PbLuCuS3 (Cmcm) by r²SCAN → formation enthalpy -1.27 eV per atom